First-principles data

compound, system, theory, remark, result
non-crystalline GeO₂, "one H2O molecule, static geometry at the minimum-energy site of one simulation cell, centre 2.4 Å from the closest atom of the guest-free glass, closest contact H···O = 1.77 Å", r2SCAN+rVV10, a learned potential made the glass, 7th highest harmonic frequency from the guest-only partial Hessian 290 cm-1; 8th highest harmonic frequency from the guest-only partial Hessian 260 cm-1; 9th highest harmonic frequency from the guest-only partial Hessian 160 cm-1
non-crystalline LaAlO₃, "one N2 molecule, static geometry at the minimum-energy site of one simulation cell, centre 2.43 Å from the closest atom of the guest-free glass, closest contact N···O = 2.57 Å", r2SCAN+rVV10, a learned potential made the glass; bonds of the glass change, "guest harm. vib. freq. (highest, glass fixed) 2410 cm-1; 2nd highest harmonic normal-mode frequency of the gas species with the glass network fixed 340 cm-1; 3rd highest harmonic eigenfrequency of the guest with the glass immobilised 300 cm-1; 4th highest harmonic frequency from the guest-only partial Hessian 260 cm-1; 5th highest harmonic frequency from the guest-only partial Hessian 200 cm-1; 6th highest harmonic frequency from the guest-only partial Hessian 120 cm-1"
a-SiCN:H with 21 at.% H (modeled as Si₄₆N₃₂C₂₆H₂₈), "one Kr atom, at one cell's bottleneck, in a ring of 10 Si, 7 C and 3 N atoms, centred 1.73 Å from the nearest atom of the undisturbed glass, closest contact Kr to H 2.34 Å, at the transition state", r2SCAN+rVV10, the glass is a bond-switching model, "guest harm. vib. freq. (highest, glass fixed) 170 cm-1; 2nd highest harmonic normal-mode frequency of the gas species with the glass network fixed 60 cm-1"
amorphous HfO2, "one triplet O2 molecule, at one cell's bottleneck, centred 1.52 Å from the nearest atom of the undisturbed glass, closest contact O to O 2.11 Å, at the transition state", r2SCAN+rVV10, "a learned potential made the glass; bonds of the glass change; the search can miss sites where the gas takes an electron or reacts; for the intact gas, which may also react with the glass; the gas only turns or shifts at the saddle; the gas is partly an ion, which semilocal DFT favours; some of the gas's spin passes to the glass; a lower path may be missing", "guest harm. vib. freq. (highest, glass fixed) 1050 cm-1; 2nd highest harmonic normal-mode frequency of the gas species with the glass network fixed 460 cm-1; 3rd highest harmonic eigenfrequency of the guest with the glass immobilised 370 cm-1; 4th highest harmonic frequency from the guest-only partial Hessian 340 cm-1; 5th highest harmonic frequency from the guest-only partial Hessian 260 cm-1"
amorphous GeSe, "one H2O molecule, at one cell's bottleneck, centred 2.62 Å from the nearest atom of the undisturbed glass, closest contact H to Se 2.33 Å, at the transition state", r2SCAN+rVV10, a learned potential made the glass, 7th highest harmonic frequency from the guest-only partial Hessian 230 cm-1; 8th highest harmonic frequency from the guest-only partial Hessian 180 cm-1
"borosilicate glass (Si₃₀B₈O₇₂ model, Si:B = 15:4)", "one H2O molecule, static geometry at the minimum-energy site of one simulation cell, centre 2.54 Å from the closest atom of the guest-free glass, closest contact H···O = 2.02 Å", r2SCAN+rVV10, the glass is a bond-switching model, 7th highest harmonic frequency from the guest-only partial Hessian 170 cm-1; 8th highest harmonic frequency from the guest-only partial Hessian 140 cm-1; 9th highest harmonic frequency from the guest-only partial Hessian 120 cm-1
non-crystalline Y₂Si₂O₇, "one H2O molecule, at one cell's bottleneck, in a ring of 4 Y, 3 Si and 7 O atoms, centred 1.3 Å from the nearest atom of the undisturbed glass, closest contact H to O 1.39 Å, at the transition state", r2SCAN+rVV10, "a learned potential made the glass; bonds of the glass change; for the intact gas, which may also react with the glass; one of the path's saddles is unconfirmed, so the barrier may be too low; a lower path may be missing; the top is approximate, as no saddle converged", 7th highest harmonic frequency from the guest-only partial Hessian 460 cm-1; 8th highest harmonic frequency from the guest-only partial Hessian 220 cm-1
non-crystalline GeSe₂, "one NH3 molecule, static geometry at the minimum-energy site of one simulation cell, centre 1.65 Å from the closest atom of the guest-free glass, closest contact N···Ge = 2.00 Å", r2SCAN+rVV10, a learned potential made the glass; bonds of the glass change, 7th highest harmonic frequency from the guest-only partial Hessian 800 cm-1; 8th highest harmonic frequency from the guest-only partial Hessian 760 cm-1; 9th highest harmonic frequency from the guest-only partial Hessian 480 cm-1; 10th highest harmonic frequency from the guest-only partial Hessian 250 cm-1; 11th highest harmonic frequency from the guest-only partial Hessian 210 cm-1; 12th highest harmonic frequency from the guest-only partial Hessian 160 cm-1
non-crystalline La₂Si₂O₇, "one N2 molecule, TS geometry at one supercell's bottleneck, centred 1.9 Å from the nearest atom of the empty host, with a closest N–O contact of 2.39 Å", r2SCAN+rVV10, "a learned potential made the glass; bonds of the glass change; what the saddle joins is unconfirmed; a lower path may be missing; the top is approximate, as no saddle converged", "guest harm. vib. freq. (highest, glass fixed) 2350 cm-1; 2nd highest harmonic normal-mode frequency of the gas species with the glass network fixed 370 cm-1; 3rd highest harmonic eigenfrequency of the guest with the glass immobilised 360 cm-1; 4th highest harmonic frequency from the guest-only partial Hessian 340 cm-1; 5th highest harmonic frequency from the guest-only partial Hessian 300 cm-1"
non-crystalline Sc₂O₃, "one He atom, static geometry at the minimum-energy site of one simulation cell, centre 2.1 Å from the closest atom of the guest-free glass, closest contact He···Sc = 2.14 Å", r2SCAN+rVV10, a learned potential made the glass, "guest harm. vib. freq. (highest, glass fixed) 520 cm-1; 2nd highest harmonic normal-mode frequency of the gas species with the glass network fixed 420 cm-1; 3rd highest harmonic eigenfrequency of the guest with the glass immobilised 250 cm-1"
non-crystalline GeS₂, "one Xe atom, TS geometry at one supercell's bottleneck, centred 1.48 Å from the nearest atom of the empty host, with a closest Xe–S contact of 3.29 Å", r2SCAN+rVV10, "a learned potential made the glass; the barrier is only a lower bound for its path; the top is approximate, as no saddle converged", "guest harm. vib. freq. (highest, glass fixed) 90 cm-1; 2nd highest harmonic normal-mode frequency of the gas species with the glass network fixed 70 cm-1"
"organosilicate glass (SiCOH) in porous form (methyl:Si = 2:3, cell formula Si₂₇C₁₈O₄₅H₅₄)", "one NO molecule, TS geometry at one supercell's bottleneck, centred 3.03 Å from the nearest atom of the empty host, with a closest O–H contact of 2.99 Å", r2SCAN+rVV10, "the glass is a bond-switching model; the search can miss sites where the gas takes an electron or reacts; a lower path may be missing; the top is approximate, as no saddle converged", "guest harm. vib. freq. (highest, glass fixed) 1990 cm-1; 2nd highest harmonic normal-mode frequency of the gas species with the glass network fixed 60 cm-1; 3rd highest harmonic eigenfrequency of the guest with the glass immobilised 50 cm-1; 4th highest harmonic frequency from the guest-only partial Hessian 40 cm-1"
non-crystalline Na₂Si₂O₅, "one H2O molecule, static geometry at the minimum-energy site of one simulation cell, centre 1.42 Å from the closest atom of the guest-free glass, closest contact H···O = 1.56 Å", r2SCAN+rVV10, "a learned potential made the glass; bonds of the glass change; for the intact gas, which may also react with the glass", "guest harm. vib. freq. (highest, glass fixed) 3130 cm-1; 2nd highest harmonic normal-mode frequency of the gas species with the glass network fixed 2630 cm-1; 3rd highest harmonic eigenfrequency of the guest with the glass immobilised 1650 cm-1; 4th highest harmonic frequency from the guest-only partial Hessian 1090 cm-1; 5th highest harmonic frequency from the guest-only partial Hessian 1000 cm-1; 6th highest harmonic frequency from the guest-only partial Hessian 810 cm-1"
amorphous SiOₓ with x = 1.75 (modelled as Si40O70), "one He atom, at one cell's bottleneck, in a ring of 7 Si and 6 O atoms, centred 2.45 Å from the nearest atom of the undisturbed glass, closest contact He to O 2.52 Å, at the transition state", r2SCAN+rVV10, the glass is a bond-switching model, "guest harm. vib. freq. (highest, glass fixed) 330 cm-1; 2nd highest harmonic normal-mode frequency of the gas species with the glass network fixed 180 cm-1"